- ordered W0.5Mo0.5Si (Imm2, #44): GGA-PBEsol (remark: without LO-TO splitting) highest zone-center phonon 434 cm-1
- BeCdSeTe (Pmm2), +1.5% biaxial strain in the (100) plane: GGA-PBEsol (remark: without LO-TO splitting) highest zone-center phonon 456 cm-1